When an O atom (in ClMoO2; bonded to Mo, and to Ru of the surface; one of 2 alike) of the adsorbed product of the step MoO2Cl2 → MoO2Cl* + Cl* on bare Ru(0001) (coverage 0.99 per nm²) is calculated with PBEsol ΔSCF on r²SCAN+rVV10 geometries (remark: its lab check passed, but had no case like this; the product may have lower forms), the core-level O 1s binding energy (from the Fermi level, calibrated to one measured line) is 530.20 eV.